Computed values

Formula	Symmetry	Method	Result	measured
monoclinic CuS$_3$Ta	P2$_1$/m	r2SCAN+rVV10	pressure derivative of the band gap -39.5 meV/GPa; calculated band gap volume deformation potential 1.27 eV; calculated volume deformation potential of the minimum direct band gap 0.69 eV; bulk modulus −V(∂P/∂V) 32.2 GPa	-
YRhZn4	F-43m	DFT-r2SCAN	pressure derivative of the band gap 13.3 meV/GPa; calculated band gap volume deformation potential -1.60 eV; calculated volume deformation potential of the minimum direct band gap -1.63 eV; bulk modulus −V(∂P/∂V) 120 GPa	-
CaFeTi(PO4)3	R3c	r2SCAN+U	pressure derivative of the band gap 31.4 meV/GPa; calculated band gap volume deformation potential -4.25 eV; calculated volume deformation potential of the minimum direct band gap -4.25 eV; volume dependence of the magnetic moment, ∂ln m/∂ln V 0.02; bulk modulus −V(∂P/∂V) 135 GPa	-
Bi14PdBr16	P-1	r2SCAN+rVV10	pressure derivative of the band gap -62.2 meV/GPa; calculated band gap volume deformation potential 1.14 eV; calculated volume deformation potential of the minimum direct band gap 1.21 eV; bulk modulus −V(∂P/∂V) 18.3 GPa	-
monoclinic H$_6$Li$_2$O$_6$Sn	P2$_1$/c	DFT-r2SCAN	pressure derivative of the band gap 75.2 meV/GPa; calculated band gap volume deformation potential -3.47 eV; calculated volume deformation potential of the minimum direct band gap -3.47 eV; bulk modulus −V(∂P/∂V) 46.1 GPa	-
triclinic GdO$_4$Ru	P-1	DFT-r2SCAN	pressure derivative of the band gap -3.3 meV/GPa; calculated band gap volume deformation potential 0.53 eV; calculated volume deformation potential of the minimum direct band gap 0.40 eV; volume dependence of the magnetic moment, ∂ln m/∂ln V 0.05; bulk modulus −V(∂P/∂V) 160 GPa	-
trigonal FeMo$_2$O$_8$Rb	P-3m1	r2SCAN+U	pressure derivative of the band gap 20.5 meV/GPa; calculated band gap volume deformation potential -0.58 eV; calculated volume deformation potential of the minimum direct band gap -0.47 eV; volume dependence of the magnetic moment, ∂ln m/∂ln V 0.01; bulk modulus −V(∂P/∂V) 28.1 GPa	-
monoclinic KOH·4H$_2$O	P2$_1$/c	r2SCAN+rVV10	pressure derivative of the band gap 182 meV/GPa; calculated band gap volume deformation potential -3.67 eV; calculated volume deformation potential of the minimum direct band gap -3.81 eV; bulk modulus −V(∂P/∂V) 20.2 GPa	-
rhombohedral C$_2$MnO$_6$Sr	R-3	r2SCAN+U	pressure derivative of the band gap -59.7 meV/GPa; calculated band gap volume deformation potential 4.85 eV; calculated volume deformation potential of the minimum direct band gap 4.85 eV; volume dependence of the magnetic moment, ∂ln m/∂ln V 0.04; bulk modulus −V(∂P/∂V) 81.3 GPa	-
orthorhombic CsO$_8$S$_2$Sb	P2$_1$2$_1$2$_1$	DFT-r2SCAN	pressure derivative of the band gap -53.3 meV/GPa; calculated band gap volume deformation potential 1.05 eV; calculated volume deformation potential of the minimum direct band gap 0.98 eV; bulk modulus −V(∂P/∂V) 19.7 GPa	-
sillimanite (Al$_2$O$_5$Si)	-	DFT-r2SCAN	pressure derivative of the band gap 42.0 meV/GPa; calculated band gap volume deformation potential -7.11 eV; bulk modulus −V(∂P/∂V) 169 GPa	bulk modulus = 171.4 GPa (sillimanite)
triclinic C$_{12}$H$_{32}$Br$_2$CoO$_{10}$	P-1	r2SCAN+rVV10	pressure derivative of the band gap -10.5 meV/GPa; calculated band gap volume deformation potential 0.16 eV; calculated volume deformation potential of the minimum direct band gap 0.16 eV; volume dependence of the magnetic moment, ∂ln m/∂ln V -0.01; bulk modulus −V(∂P/∂V) 14.9 GPa	-
triclinic B$_4$K$_2$O$_7$	P-1	DFT-r2SCAN	pressure derivative of the band gap 105 meV/GPa; calculated band gap volume deformation potential -4.85 eV; calculated volume deformation potential of the minimum direct band gap -4.85 eV; bulk modulus −V(∂P/∂V) 46.2 GPa	-
monoclinic AgF$_3$H$_2$	C2/c	DFT-r2SCAN	pressure derivative of the band gap 12.5 meV/GPa; calculated band gap volume deformation potential -0.40 eV; calculated volume deformation potential of the minimum direct band gap -0.33 eV; bulk modulus −V(∂P/∂V) 32.3 GPa	-
cubic CrO$_6$Sr$_2$Ta	Fm-3m	r2SCAN+U	pressure derivative of the band gap -23.6 meV/GPa; calculated band gap volume deformation potential 4.30 eV; calculated volume deformation potential of the minimum direct band gap 3.74 eV; volume dependence of the magnetic moment, ∂ln m/∂ln V 0.21; bulk modulus −V(∂P/∂V) 182 GPa	-
BaCaAg2P2	P-3m1	DFT-r2SCAN	pressure derivative of the band gap -10.8 meV/GPa; calculated band gap volume deformation potential 0.64 eV; calculated volume deformation potential of the minimum direct band gap -3.40 eV; bulk modulus −V(∂P/∂V) 59.0 GPa	-